When gaseous SnMe3(acac) (name: (acetylacetonato)trimethyltin) is calculated with ωB97M-V without VV10//ωB97X-D3(BJ) (remark: not checked against measurements), the mean static electronic polarizability is 22.1 Å³.